MS-B86bl predicts that Ba$_2$OS (space group No. 58) (remark: doubtful: it includes the strain energy of another functional's geometry) has a mixing energy relative to BaO and BaS in the P63/mmc structure of 92.20 meV atom⁻¹.